Computed values

Task: estimate the r2SCAN ΔSCF on r2SCAN+rVV10 geometries result for a C atom (bonded to H and 2 C; one of 3 alike) of intact adsorbed pyridine on fluorinated wurtzite-phase ZnO(10-10) carrying 11.9 F/nm² (adsorbed at an areal density of 0.75/nm²) (remark: not checked against measurements; the surface is metastable, as it has a lower form; a bond of the surface opens).
Answer: C 1s core-level shift with respect to C with H and 2 C neighbors in free pyridine, mean over 3 such atoms 0.95 eV, initial-state part of the C 1s shift (relative to C bonded to H and 2 C in gaseous pyridine, a mean over 3 such atoms) 1.88 eV and final-state (screening) part of the C 1s shift (relative to C bonded to H and 2 C in gaseous pyridine, a mean over 3 such atoms) -0.93 eV

Task: estimate the PBEsol on HSE06 geometries result for C on As's site next to Ga on As's site in zinc-blende GaAs in F-43m (charge 0, spin 1/2, about Cs symmetry, nucleus: Ga with 3 Ga at 2.38 to 2.52 Å, part of the defect and with the most spin) (remark: probably depends on the cell's size).
Answer: Voronoi atomic spin population ρ 0.185 electrons

Q: What does LAK on r2SCAN geometries give for an O atom (bonded to 1 In and 2 Zn; 2.82 Å from the defect) at an O vacancy with one H 3.1 Å away (charge -1; as H on metal; the missing O was bonded to 1 In, 1 Ga and 2 Zn; the metals nearest to the vacant site are In at 1.7 Å, In at 2.1 Å, Zn at 2.2 Å, Ga at 2.7 Å and Zn at 3.2 Å) in amorphous mixed oxide of indium, gallium and zinc in the atomic proportions 1:1:2 (remark: such values missed their lab check; a learned potential made the glass; metals trap two of the electrons, and in HSE06 such forms are almost never as stable as charge +1; includes a lasting rearrangement of the glass)?
A: The ¹⁷O NMR quadrupolar coupling parameter C_Q is 3.84 MHz.

Task: estimate the harmonic transition-state theory on rev-vdW-DF2 result for ScBr2_ad → ScBr_ad + Br_ad on the (010) facet of ScSi terminated by both Sc and Si (axis lengths c < a < b) (remark: this method missed its lab check on barriers).
Answer: lg(k_fwd/s⁻¹) at 200 °C 0.5, lg(k_fwd/s⁻¹) at 300 °C 2.6, lg(k_fwd/s⁻¹) at 400 °C 4.1 and log10 of the site-normalized backward rate constant in s⁻¹ at unit coverages, 300 °C 8.7

Q: What does r2SCAN+rVV10//rev-vdW-DF2 give for the sublimation Zr2(C7H17N2O)2(OEt)6(s) → Zr2(C7H17N2O)2(OEt)6(g) (C7H17N2O has SMILES CN(C)CC([O-])CN(C)C) (hypothetical molecular solid isotypic with the titanium analogue, ordered approximant of a disordered crystal, P-1, Z(primitive) = 2) (remark: the same calculation in rev-vdW-DF2 missed its lab check on differences between like compounds)?
A: The sublimation energy at 0 K without ZPE is 203.6 kJ/mol and the Δ_subH at 298 K (approximated by static Δ_subE − 2RT) is 198.7 kJ/mol.

Task: estimate the HSE06-D3(BJ)//r2SCAN+rVV10 result for the reaction O-Sb(NMe2)2* + H2O + H2O → O-Sb(NMe2)(OH)* + HNMe2 + H2O (co-reactant's ligand exchange; following O-H* + Sb(NMe2)3 → O-Sb(NMe2)2* + HNMe2; the grafted Sb is bonded to one O of the surface) on α-cristobalite SiO2(101) with 4.9 single silanols per nm² (1.63 nm² cell) (remark: r2SCAN+rVV10 missed its lab check on barriers).
Answer: E_a from the adsorbed state 0.60 eV, E_TS − E(separated reactants) -0.55 eV, reverse reaction barrier relative to the adsorbed product state 0.43 eV and overall barrier height, largest energy difference between any state and a later, higher one, counting desorption 1.02 eV

Q: What does B3LYP-D4/C-PCM give for the intermediate in the aqueous cleavage of the Ge-Ge bond of Ge(GeH3)2(OH)-GeH3 (a cluster model of germanium) by F⁻ with NH4⁺ (3 further explicit waters, etchant at 1 mol/L, its parts already together, direct path with no adduct; at this point: with the bond broken and a new group on the center)?
A: The d(Ge–Ge) for the bond to the leaving group is 4.341 angstrom, the d(Ge–F) of the new bond is 1.865 angstrom and the angle θ between the newly formed bond and the bond to the leaving group (LG) is 91 degrees.

Task: estimate the RPBE at r2SCAN's lattice result for Be on Ga's site next to S on As's site in CuAu-I ordered InGaAs2 in P-4m2 (In and Ga in alternate (001) planes (the real alloy is mostly random), charge 0, Cs symmetry, local vibrational mode: the 3rd highest of 3).
Answer: harmonic wavenumber for a supercell of 64 lattice sites with single-k-point sampling 394 cm-1

Task: estimate the harmonic transition-state theory on r2SCAN+rVV10//rev-vdW-DF2 result for AlI3* → AlI2* + I* on F-precovered, Al-terminated Al3Ti(110) (15.0 F/nm²) (periodic surface cell of 1.4 square nanometres) (remark: the same calculation in rev-vdW-DF2 missed its lab check on clean surfaces' barriers; the surface itself rearranges; it may split as it lands; the layer has a lower arrangement that the search missed; the layer rearranges into a higher form than its reference, and a lower one may exist; may include a further rebuilding of the surface; only an estimate, as no saddle converged; may be too fast, as any rise to the separated fragments isn't counted).
Answer: lg(k_fwd/s⁻¹) at 200 °C -2.8, lg(k_fwd/s⁻¹) at 300 °C -0.1 and lg(k_fwd/s⁻¹) at 400 °C 1.7

Task: estimate the r2SCAN meta-GGA result for a Ga atom (bonded to 4 O; 2.92 Å from the defect) at an O vacancy holding one H (charge -1; as H on metal; the missing O was bonded to 1 In, 2 Ga and 1 Zn; nearest metals Zn at 1.9 Å, Ga at 1.9 Å, In at 2.5 Å, Ga at 2.9 Å and Ga at 3.1 Å) in a-InGaZnO4 (remark: not checked against measurements; a learned potential made the glass; it may ionize in a larger cell; metals trap two of the electrons, and in HSE06 such forms are almost never as stable as charge +1; includes a lasting rearrangement of the glass; without the cell's charged background, about 0.2 eV higher per unit of positive charge; with the core hole its sign may differ).
Answer: Ga 1s BE shift (initial state only) vs. mean Ga BE of the defect-free film 0.09 eV and Ga 1s BE shift (initial state only, same atom, defective minus pristine) 0.13 eV

Q: What does ωB97M-V/SMD//B3LYP-D4 with no outer waters give for [WO3(C2H4O2)(H2O)]²⁻(aq) (distorted octahedral, singlet, ligand bound by 2 alcohol O; ligand, in any protonation state: ethylene glycol)?
A: The lowest Wiberg bond order from W to the ligand's alcohol O is 0.51, the highest Wiberg bond order from W to the ligand's alcohol O is 0.53, the smallest W–O Wiberg index among the oxo groups is 1.33, the highest WBI among the W–oxo bonds is 1.44 and the W–OH2 Wiberg bond index is 0.09.

Task: estimate the DD-PBE0 on HSE06 geometries result for B on Al's site next to Li on Al's site in wurtzite AlN in P63mc (charge -1, spin 1/2, about C1 symmetry, nucleus: Al with 4 N at 1.86 to 1.96 Å, 1.96 Å from the atom with the most spin) (remark: the isotropic part lacks core polarization).
Answer: isotropic hyperfine parameter a for ²⁷Al -23.6 MHz and axial part b of the aluminum-27 hyperfine interaction (A∥ = A_iso + 2b) 1.01 MHz

Q: What does r2SCAN meta-GGA give for a Ga dangling bond (backed by two As and one O) near the interface of Al2O3 on cation-terminated In0.5Ga0.5As(001) (0.5 Å into the In0.5Ga0.5As from interface 2, the lower cation-terminated (001) face of In0.5Ga0.5As against Al2O3, total charge 0, reaction: Ga-F + H2O → Ga-OH + HF) (remark: one path at one site in one model; an end point may not be fully relaxed; the path dips below its start; the path dips below its end; not checked against measurements)?
A: The reaction energy, ΔE is -0.13 eV.

Task: estimate the PBEsol on HSE06 geometries result for the Pt_Zr defect in monoclinic ZrO2 in P21/c (charge -3, spin 1/2, about C1 symmetry, nucleus: Pt with 4 O at 2.02 to 2.33 Å and 1 Zr at 2.79 Å, part of the defect and with the most spin) (remark: this charge is never the stable one).
Answer: Voronoi atomic spin population ρ 0.551 electrons

Q: What does rev-vdW-DF2 give for the reaction MoH2(NH3)Cp2* → MoH2Cp2* + NH3* on Mo/N-terminated β-Mo2N(001) (remark: the barrier may be far too high, as the path may not begin at the reactant's lowest pose)?
A: The d_TS(Mo-N), breaking bond is 3.01 angstrom, the imaginary frequency of the transition state (magnitude, rigid slab) is 154 cm-1, the net Bader charge of the adsorbate at the transition state is -1.25 e and the ZPE difference between transition state and initial state is 0.01 eV.

Task: estimate the r2SCAN meta-GGA result for interstitial Rh diffusion in HfC in Fm-3m.
Answer: Bader charge on Rh at the saddle point -0.36 e, μ(Rh) at the transition state 0 μB, relaxation volume ΔV_rel at the transition state 24.3 Å³, shortest Rh-C interatomic distance at the saddle point 1.95 angstrom and shortest Rh-Hf interatomic distance at the saddle point 2.15 angstrom

Task: estimate the r2SCAN meta-GGA result for a Ga atom (bonded to 6 O; to 4 O without the defect; 3.82 Å from the defect) at an O vacancy (charge 0; the missing O was bonded to 1 In and 2 Ga; nearest metals In at 1.3 Å, Ga at 1.6 Å, In at 3.5 Å, Ga at 3.5 Å and Ga at 3.5 Å) in amorphous In-Ga oxide (In:Ga = 1:1) (remark: such values missed their lab check; a learned potential made the glass; includes a lasting rearrangement of the glass).
Answer: ⁷¹Ga QCC (C_Q) 8.9 MHz and η (EFG) 0.70

Q: What does transition-state theory with Eckart tunneling on PW6B95-D3(BJ)//ωB97X-D3(BJ) give for the gas-phase abstraction Pt(MeCp)(CH3)3 + CF3 → Pt(MeCp)(CH2)(CH3)2 + CHF3 (remark: not checked against measurements)?
A: The common logarithm of the high-pressure limiting rate coefficient in cm³ molecule⁻¹ s⁻¹ at 100 °C is -16.6, the common logarithm of the high-pressure limiting rate coefficient in cm³ molecule⁻¹ s⁻¹ at 200 °C is -16.3, the common logarithm of the high-pressure limiting rate coefficient in cm³ molecule⁻¹ s⁻¹ at 300 °C is -16.0 and the common logarithm of the high-pressure limiting rate coefficient in cm³ molecule⁻¹ s⁻¹ at 400 °C is -15.8.

Q: What does PBEsol ΔSCF on r2SCAN geometries give for the F_O-Zr_Hf associate in monoclinic HfO2 in P21/c (charge +1, on the O site with 3 Hf at 2.04 to 2.14 Å, atom: F with 2 Hf at 2.15 to 2.18 Å, 1 Zr at 2.30 Å and 6 O at 2.50 to 2.78 Å, part of the defect) (remark: such values missed their lab check, which had only other elements)?
A: The F 1s core-level binding energy shift relative to substitutional F on the O site in charge state +1 is -0.04 eV.

Q: What does HISS give for a C dangling bond (backed by three Si) near the interface of SiO2 on the polar faces of 4H-SiC (model 2) (0.8 Å into the 4H-SiC from interface 2, the C face, (000-1), of 4H-SiC against SiO2, total charge 0, reaction: C• + H2 → C-H + H) (remark: one path at one site in one model; the same calculation in HSE06 missed its lab check)?
A: The relative energy of the transition state (zero: separated neutral dangling bond and H2 gas molecule) is 0.95 eV, the final-state energy on the reaction path, measured from the unreacted neutral dangling bond and isolated H2 is 0.71 eV and the reaction energy referenced to isolated reactants, with the products fully separated is 0.07 eV.

Task: estimate the LAK on r2SCAN geometries result for an O atom (bonded to 1 In and 2 Ga; 2.96 Å from the defect) at interstitial H (charge -1; as a hydroxyl; nearest metals Ga at 2.5 Å, In at 2.7 Å, In at 2.8 Å, In at 3.2 Å and Ga at 3.2 Å) in amorphous mixed oxide of indium, gallium and zinc in the atomic proportions 1:4:1 (remark: such values missed their lab check; a learned potential made the glass; metals trap two of the electrons, and in HSE06 such forms are almost never as stable as charge +1).
Answer: ¹⁷O NMR quadrupolar coupling parameter C_Q 5.11 MHz

Q: What does rev-vdW-DF2 give for AlCl3 adsorbed on Al/Ir-terminated IrAl(110) precovered with 9.8 F per nm² (1.02 nm² cell) (remark: the surface itself rearranges; the layer rearranges into a lower form than its reference; an adsorbed state may be short-lived; it may split as it lands; the layer has a lower arrangement that the search missed; the search may have missed a lower arrangement of the layer; may include a further rebuilding of the surface)?
A: The Bader charge on the adsorbate (net) is 0.42 e, the adsorption-induced work function change is -0.05 eV and the highest unscaled harmonic adsorbate frequency ω_max is 564 cm-1.

Q: What does DFT (PBEsol) give for diffusion of Sb along the fcc Rh Σ5 (310)[001] symmetric tilt GB (remark: the same calculation in r2SCAN missed its lab check)?
A: The E(substitutional Sb) − E(most stable Sb state there) is 0.00 eV, the excess energy of the Sb_Rh–V_Rh defect complex over the most favorable Sb state there is 0.84 eV and the E(Sb interstitial or interstitialcy) − E(most stable Sb state there) is 1.17 eV.

Q: What does RPBE + dilute-defect thermodynamics give for ReAl6 in Cmcm (off-stoichiometric, +0.2 at.% Al) (remark: the same calculation in r2SCAN missed its lab check on diffusion in compounds; a lower path may exist)?
A: The Q_eff (Re interstitial, ∥ c, 300 °C), formation plus migration is 5.38 eV.